DFT results

Rb [Fm-3m] by DFT (PBEsol) → ρ 1.637 g/cm³, mean nearest-neighbour distance 4.968 Å, lattice parameter along the a axis 7.026 Å, minimum nearest-neighbour distance for Rb 4.968 Å [experiment: Rb (bc cubic, Im-3m): density 1.53 g/cm³ (293 K)]
Cu3AlIn2O6 (copper aluminum indium oxide) [C2/m] by DFT (PBEsol) → ρ 6.091 g/cm³, mean nearest-neighbour distance 1.899 Å, lattice parameter along the a axis 5.466 Å, b-axis length 9.486 Å, unit-cell parameter c 6.005 Å, β (conventional cell) 107.9 °